Within r2SCAN, U₂Re₃Si₅ (P4/mnc) is found to have a net magnetic moment μ of 0.00 μB/atom.
Within r2SCAN, Ti₂ZnO (Cmcm) is found to have a net magnetic moment μ of 0.00 μB/atom.